| Crystal | System | Method | Remark | Minimum nonbonded Cl(ads)···H(surf) distance [angstrom] |
|---|---|---|---|---|
| Si(nPr)Cl3 adsorbed on TiN(111), with a full layer of NH in the places of the next N | molecular adsorbate, areal density 1.08 nm⁻² | r2SCAN+rVV10 | an idealized termination | 2.76 |
| SiMe3Cl adsorbed on 4H-SiC(0001), with one H on each top Si atom | coverage 1.02 per nm², intact | r2SCAN+rVV10 | - | 3.10 |